[r2SCAN+rVV10] Ag₅InSe₄ in P2₁, No. 4: ρ = 7.11 g/cc, cohesion energy = 3.16 eV/atom
[r²SCAN] Zr₆Ti₇B₁₆ in R3̄m, No. 166: magnetic moment per atom = 0.00 Bohr magnetons per atom